Simulation summary

Q: What does r2SCAN+U give for huntite-type NdCr3(BO3)4?
A: The shear modulus is 72 GPa and the Young's modulus is 192 GPa.

Task: estimate the r2SCAN+rVV10 result for KSc5Se8 (C2/m).
Answer: shear modulus 25 GPa and Young's modulus 64 GPa

Task: estimate the r2SCAN meta-GGA result for Ba5V5O14 (P-3m1).
Answer: shear modulus 43 GPa and Young's modulus 113 GPa

Task: estimate the r2SCAN meta-GGA result for Ti4Cd3 (I4/mmm).
Answer: shear modulus 29 GPa and Young's modulus 79 GPa